Formula & Space group & Functional & Specific heat cv at 298 K [J/(g K)] \\
\hline
TaK3S4 & Pnma, no. 62 & r²SCAN+rVV10 & 0.433 \\